DFT results

## unsupported 8-cation-layer HfO2 (110) slab cleaved from the monoclinic P21/c phase, each surface carrying 3 added HCl per 38 Å²
r2SCAN+rVV10 results
remark: not checked against measurements; some molecules are loosely bound and turn easily; sensitive to the arrangement of H
mean bond length of OH bound to 3 cations (at the face with the lower vacuum level): 2.21 Å
mean Bader charge of OH bound to 3 cations (at the face with the lower vacuum level): -0.68 e
mean Bader charge of H2O bound to no cations (at the face with the lower vacuum level): 0.04 e